First-principles data

crystal	functional	log10 of the holes per cm³	log10 of the compensating charge per cm³	supersaturation [eV]
4H-SiC grown at T = 1200 °C with anion share 1 and doped with Al to 10^20.3 cm^-3	VASP (PBEsol with hybrid band edges)	16.31	19.59	0.792